Task: estimate the r2SCAN+rVV10 result for SiMe3(NHSiMe3) adsorbed on Mo(110), with half a layer of O in threefold hollows (2×1) (undissociated, 0.89 molecules/nm²).
Answer: shortest bond from adsorbate H to surface Mo 2.55 Å, largest change in C-H bond length on adsorption 0.012 Å and largest change in Si-C bond length on adsorption 0.011 Å